HfZrO4 [Pc], C on O's site next to La on Hf's site, polar orthorhombic phase, Hf and Zr in alternate (001) planes, charge 0, spin 1/2, on the O site with 2 Hf and 2 Zr at a mean 2.19 Å, about C1 symmetry, nucleus: O with 1 C at 1.40 Å, 1 Hf at 2.30 Å and 2 Zr at 2.30 Å, 1.4 Å from the atom with the most spin | PBEsol on HSE06 geometries (remark: this charge is never the stable one) | isotropic part of the ¹⁷O hyperfine tensor -5.13 MHz | ¹⁷O anisotropic hfi parameter (A∥ − a)/2 -21.9 MHz | C$_Q$(¹⁷O) -6.40 MHz | spin-up minus spin-down electron count in the atom's Voronoi cell 0.137 electrons
θ-Al$_2$O$_3$, complex of substitutional silicon on the aluminum site and substitutional gallium on the aluminum site, charge 0, spin 1/2, on the Al site with 4 O at a mean 1.77 Å and the Al site with 4 O at a mean 1.77 Å, about C1 symmetry, nucleus: O with 1 Si at 1.66 Å, 1 Al at 1.80 Å and 1 Ga at 1.95 Å, 1.66 Å from the atom with the most spin | DD-PBE0 on HSE06 geometries (remark: this charge is never the stable one) | isotropic part of the ¹⁷O hyperfine tensor -214 MHz | ¹⁷O anisotropic hfi parameter (A∥ − a)/2 -20.8 MHz | C$_Q$(¹⁷O) 4.22 MHz | spin-up minus spin-down electron count in the atom's Voronoi cell 0.136 electrons
monoclinic ZrO$_2$ [P2$_1$/c], complex of substitutional titanium on the zirconium site and substitutional calcium on the zirconium site, charge -1, spin 1/2, about C1 symmetry, nucleus: O with 3 Zr at 2.16 to 2.20 Å and 1 O at 2.17 Å, with the most spin | DFT-HSE06 (remark: this charge is never the stable one) | isotropic part of the ¹⁷O hyperfine tensor -68.7 MHz | ¹⁷O anisotropic hfi parameter (A∥ − a)/2 -93.8 MHz | C$_Q$(¹⁷O) -9.05 MHz | nuclear quadrupole coupling asymmetry η 0.12 | spin-up minus spin-down electron count in the atom's Voronoi cell 0.585 electrons | integrated s spin density inside the atomic PAW sphere 0.012 electrons
hexagonal La2O3 [P-3m1], Co on La's site, charge +1, spin 5/2, about C3v symmetry, nucleus: O with 1 Co at 1.84 Å and 3 La at 2.40 Å, 1.84 Å from the atom with the most spin | DFT-HSE06 | isotropic part of the ¹⁷O hyperfine tensor -13.6 MHz | ¹⁷O anisotropic hfi parameter (A∥ − a)/2 -5.27 MHz | C$_Q$(¹⁷O) -3.67 MHz | nuclear quadrupole coupling asymmetry η 0.00 | spin-up minus spin-down electron count in the atom's Voronoi cell 0.335 electrons | integrated s spin density inside the atomic PAW sphere 0.010 electrons
monoclinic HfO$_2$, iridium in an interstitial position, charge +2, spin 1/2, about Ci symmetry, nucleus: O with 3 Hf at 2.04 to 2.12 Å, 4.99 Å from the atom with the most spin, mean of 2 alike | DFT-HSE06 | isotropic part of the ¹⁷O hyperfine tensor -1.20 MHz | ¹⁷O anisotropic hfi parameter (A∥ − a)/2 -0.68 MHz | C$_Q$(¹⁷O) -0.80 MHz | nuclear quadrupole coupling asymmetry η 0.76 | spin-up minus spin-down electron count in the atom's Voronoi cell 0.004 electrons | local p-channel spin population (PAW-sphere projection) 0.003 electrons
beta-Ga$_2$O$_3$ [C2/m], substitutional rhodium on the gallium site, charge +2, spin 1, on the Ga site with 6 O at a mean 2.00 Å, about Cs symmetry, nucleus: O with 1 Rh at 1.91 Å and 2 Ga at 1.91 to 2.05 Å, 1.91 Å from the atom with the most spin, mean of 2 alike | PBEsol on HSE06 geometries | isotropic part of the ¹⁷O hyperfine tensor -6.76 MHz | ¹⁷O anisotropic hfi parameter (A∥ − a)/2 -17.0 MHz | C$_Q$(¹⁷O) -4.15 MHz | spin-up minus spin-down electron count in the atom's Voronoi cell 0.214 electrons